ZrAs in I41md / r2SCAN / magnetic moment per atom 0.0 Bohr magnetons per atom
Cu3Ni4HfV16O48 in C2 / HSE06 (remark: the magnetic order is undecided) / magnetic moment per atom 0.1 Bohr magnetons per atom
CaZn intermetallic in Pm-3m / r²SCAN+rVV10 / magnetic moment per atom 0.0 Bohr magnetons per atom
CaGaO(BO3) in Ccc2 / HSE06 / magnetic moment per atom 0.0 Bohr magnetons per atom
Nb2Ni3Si (niobium nickel silicide) in P63/mmc / r2SCAN / magnetic moment per atom 0.5 Bohr magnetons per atom
ZrAsSe in C2/m / r²SCAN+rVV10 / magnetic moment per atom 0.0 Bohr magnetons per atom
Au8(AsO4)7(PO4) in C2 / r2SCAN / magnetic moment per atom 0.0 Bohr magnetons per atom
UZr3N4 in P2/c / r2SCAN (remark: the magnetic order is undecided) / magnetic moment per atom 0.0 Bohr magnetons per atom
Tm2Ni2In intermetallic in Cmmm / r2SCAN (remark: 4f moments left out) / magnetic moment per atom 0.0 Bohr magnetons per atom
RbPt4Ga4 intermetallic in I4/m / r2SCAN / magnetic moment per atom 0.0 Bohr magnetons per atom
LuGa11Al4P16 (lutetium gallium aluminum phosphide) in I-42m / r²SCANh / magnetic moment per atom 0.0 Bohr magnetons per atom
DyTiO3Cl in C2/m / HSE06 (remark: 4f moments left out) / magnetic moment per atom 0.0 Bohr magnetons per atom
ReGe2 (rhenium germanide) in Pnma / r2SCAN / magnetic moment per atom 0.0 Bohr magnetons per atom
BaGe2O5 (barium digermanate) in Cmce / r²SCAN+rVV10 / magnetic moment per atom 0.0 Bohr magnetons per atom
AgIn3Sb2Te2 in P-4m2 / r²SCAN+rVV10 / magnetic moment per atom 0.0 Bohr magnetons per atom
Zr3Cu4Ge4 in Immm / PBEsol / magnetic moment per atom 0.0 Bohr magnetons per atom
Mo4Cr3 intermetallic in I4/mmm / r2SCAN / magnetic moment per atom 0.0 Bohr magnetons per atom
Na2BeB2O5 in C2/c / r2SCAN / magnetic moment per atom 0.0 Bohr magnetons per atom
ordered Mg0.75Zn0.25Cr2F12 in P-1 / r²SCAN+U+rVV10 (remark: the magnetic order is undecided) / magnetic moment per atom 0.1 Bohr magnetons per atom
ordered Cd0.6Zn0.4Te0.2Se0.8 in Imm2 / r2SCAN / magnetic moment per atom 0.0 Bohr magnetons per atom
TlScS2 in P63/mmc / r²SCAN+rVV10 / magnetic moment per atom 0.0 Bohr magnetons per atom
AgMnF6 (silver manganese fluoride) in P-1 / r²SCAN+U / magnetic moment per atom 0.2 Bohr magnetons per atom
PbZn15Ta8N24 (lead zinc tantalum nitride) in P1 / HSE06 / magnetic moment per atom 0.0 Bohr magnetons per atom
Bi16Mg7PdO48 (bismuth magnesium palladium oxide) in Fmmm / r²SCANh / magnetic moment per atom 0.0 Bohr magnetons per atom
Ag3SeF2 in Immm / r²SCAN+rVV10 / magnetic moment per atom 0.0 Bohr magnetons per atom
LiVMoO6 (lithium vanadium molybdenum oxide) in Cm / HSE06 / magnetic moment per atom 0.0 Bohr magnetons per atom
ScHfN2 in C2/m / r2SCAN / magnetic moment per atom 0.0 Bohr magnetons per atom
Tl3ScSe3 (thallium scandium selenide) in P21/m / r2SCAN / magnetic moment per atom 0.0 Bohr magnetons per atom
Y12Ni6Ag intermetallic in Im-3 / r2SCAN / magnetic moment per atom 0.2 Bohr magnetons per atom
InAsO3 in Pnma / r2SCAN / magnetic moment per atom 0.0 Bohr magnetons per atom
La7YAg8O16 (lanthanum yttrium silver oxide) in R-3m / B3LYP / magnetic moment per atom 0.0 Bohr magnetons per atom
Ag16Cd7RuSi8O32 in P1 / r2SCAN (remark: the magnetic order is undecided) / magnetic moment per atom 0.0 Bohr magnetons per atom